Calculated properties

formula & case & method & remark & result \\
\hline
nitrogen incorporated in place of oxygen in an amorphous InGaZnO$_4$ network quenched at 3 kelvin per picosecond & fourfold-coordinated O site, originally 1.85 Å from Ga, 1.96 Å from Zn, 2.16 and 2.38 Å from two In & HSE06 (relaxed in HSE06) & a learned potential made the glass; not checked against measurements, and a related check on crystals missed; one site in one model & correlation energy U -0.80 eV \\
an O vacancy near the interface of Al2O3 on Al0.25Ga0.75N(0001) & 1.1 Å into the amorphous Al2O3 from interface 2, the N face, (000-1), of Al0.25Ga0.75N against Al2O3, at a site bonded to 3 Al & DFT-r2SCAN & one site in one model; the defect moves or rebonds away from this site; the same calculation in HSE06 missed its lab check & disproportionation energy U_eff for 2 D^q → D^(q+1) + D^(q−1), q = 0 2.35 eV \\
interstitial O in amorphous In-Zn oxide (In:Zn = 2:1) & at a site where it rests at charge 0 as a peroxide ion, with O bonded to In at 2.17 Å, In at 2.18 Å, and O bonded to In at 2.14 Å, In at 2.26 Å & DD-PBE0 & a learned potential made the glass; not checked against measurements, and a related check on crystals missed; a single hole may be bound too weakly; one site in one model & correlation energy U -0.78 eV \\
H_i near the interface of Si$_{0.5}$Ge$_{0.5}$ pseudomorphically grown on Si(001) & 1.4 Å into Si$_{0.5}$Ge$_{0.5}$ from interface 1, bonded to 1 Ge + 1 Si at charge +1 and to 1 Si at charge -1 & HISS & one site in one model; its depth differs with its charge; the same calculation in HSE06 missed its lab check & disproportionation energy U_eff for 2 D^q → D^(q+1) + D^(q−1), q = 0 -0.51 eV \\